Simulation summary

Calculations on Cu2Sn (P-3m1) (on the lattice of Cu2Al) with DFT-PBEsol yield a DOS within ~0.2 eV of E_F of 0.293 states/eV per atom. Calculations on NiSe2 (P-3m1, no. 164) (ε_biax = +1.2% in the (0001) plane) with r2SCAN+rVV10 yield a DOS within ~0.2 eV of E_F of 0.445 states/eV per atom, an avg. Fermi velocity v_F of 4.912 10⁵ m/s, an E(ε) − E(0) of 3.177 meV per atom and a mean in-plane stress (negative in compression) of 2.279 GPa.